In dangling bond (backed by two P and one O) with added H near the interface of Al2O3 on In-terminated InP(001), 0.4 Å deep in InP, from interface 1 at its cation-terminated top (001) face bordering Al₂O₃; HSE06 (remark: one site in one model; shallow levels aren't counted; a lower structure may be missing); stable charge state across the InP band gap: 0.00 e
interstitial H near the interface of HfO2 on In-terminated InP(001), 1.5 Å into the InP from interface 2, the lower cation-terminated (001) face of InP against HfO2, bonded to 1 P at charge +1, bonded to 1 P at charge -1; HISS (remark: one site in one model; shallow levels aren't counted); stable charge state across the InP band gap: 1 e